Simulation summary

Pb16CrZr15O48 (P1) was studied in DFT (r2SCAN), where its rigidity modulus equals 50 GPa and its E equals 126 GPa. Tl2BeCl4 (Pnma) was studied in r2SCAN+rVV10, where its rigidity modulus equals 10 GPa and its E equals 26 GPa.